Simulation summary

compound, space group, case, theory, remark, result
MgYGaS4, Imma, "neutral Mg-on-Ga antisite, 28-atom cell", SCAN, doubtful, total spin moment m_s of the cell 0.220 μB; largest local magnetic moment (spin contribution) 0.033 μB
rhombohedral HfZr5NbN7, R3m, "Hf_Zr[0] (site 1 of 5), 42-atom cell", HSE06, -, DOS near E_F (about ±0.4 eV) 0.278 states/eV per atom